In on Ag's site at the coherent twin boundary on (111) in Ag [Fm-3m] (relative to its site in the bulk) was studied in PBEsol on rescaled r2SCAN geometries (VASP) (remark: not checked against measurements), where its relative energy of the site with local hexagonal stacking at a distance of 0.0 Å from the middle of the fault equals -0.027 eV and its relative energy of the site with local cubic stacking at a distance of 2.4 Å from the middle of the fault equals -0.013 eV.